{"formula": "Hf5Te4", "sg": "I4/m, tetragonal", "xc": "r²SCAN+rVV10", "work of adhesion to Zn(0001) (r2SCAN+rVV10) [J/m²]": 0.98, "excess energy per unit area of the interface with zinc (0001) at the r²SCAN+rVV10 level [J/m²]": 0.36, "ratio of work of adhesion to work of cohesion for the interface with Zn(0001) (DFT, r2SCAN+rVV10)": 0.819}
{"formula": "Ni3P (100) [I-4] deposited on InTe (100) [Fm-3m]", "xc": "r²SCAN+rVV10", "W_sep [J/m²]": 1.78, "shortest nearest-neighbour distance across the interface [Å]": 2.51, "contact potential across the interface [eV]": 0.354}
{"formula": "Hf (10-10)/monolayer MoSi2N4 contact", "xc": "r²SCAN+rVV10 with HSE06 band edges", "remark": "this method failed a lab check: a barrier's change between two contacts, against spectra", "n-type Schottky barrier [eV]": -0.0353, "p-type Schottky barrier [eV]": 2.41}
{"formula": "Y4C5 (110) [Pbam] deposited on Ca2V2O7 (101) [P-1]", "xc": "r²SCAN+rVV10", "remark": "this method failed a lab check: work of separation", "W_sep [J/m²]": 1.33}
{"formula": "Al2O3 (0001) [R-3c] deposited on InP (111)B [F-43m]", "xc": "r²SCAN+rVV10", "W_sep [J/m²]": 1.14, "shortest nearest-neighbour distance across the interface [Å]": 2.11, "interface dipole Δ [eV]": 0.273}
{"formula": "SbI3 (0001) [R-3] grown on Si (111) [Fd-3m]", "xc": "r²SCAN+rVV10 with HSE06 band edges", "hole barrier from the film into the substrate [eV]": -0.381, "electron barrier from the substrate into the film [eV]": 0.693}
{"formula": "ScTe4", "sg": "P4/mcc, tetragonal", "xc": "r²SCAN+rVV10", "mean atomic volume [Å³/atom]": 31.2}
{"formula": "Mn3FeCo4", "sg": "P4/mmm, tetragonal", "case": "(102) surface plane", "xc": "r²SCAN", "work function Φ [eV]": 4.10}
{"formula": "bilayer Bi2S3", "xc": "r²SCAN+rVV10", "remark": "this method failed a lab check: work of separation", "work of separation W_sep [J/m²]": 0.270}
{"formula": "CuAu3 (110) [Pm-3m] deposited on Sr3GeO (100) [Pnma]", "xc": "r²SCAN+rVV10", "shortest nearest-neighbour distance across the interface [Å]": 2.54, "interface dipole Δ [eV]": 2.92}
{"formula": "Im-3m Nb(100) on Fm-3m GeTe(100)", "xc": "r²SCAN+rVV10", "remark": "this method failed a lab check: work of separation", "W_sep [J/m²]": 3.44}
{"formula": "MoTeS/MgPSe3 van der Waals heterostructure", "xc": "r²SCAN+rVV10 with HSE06 band edges", "remark": "this method failed a lab check: barrier for holes", "hole barrier from the bottom layer into the top layer [eV]": -0.394}